With r2SCAN+U, we obtain for orthorhombic Tl₃NiO₆ [Cmc2₁] a density of 9.50 g/cm³, an energy above competing phases of 128 meV/atom and a states at Fermi level of 0.02 per eV per atom.
With r2SCAN+rVV10, we obtain for monoclinic TiSnF₈ [C2] a density of 4.04 g/cm³, an energy above competing phases of 55 meV/atom and a cohesive energy of 4.65 eV/atom.
With r2SCAN+rVV10, we obtain for cubic Na₂InSb [Fm-3m] a density of 4.53 g/cm³, an energy above competing phases of 118 meV/atom and a cohesive energy of 2.27 eV/atom.
Calculations on Os3As2P4 [Pnnm] with r2SCAN yield a density of 10.03 g/cm³, an energy above competing phases of 20 meV/atom and a cohesive energy of 5.33 eV/atom.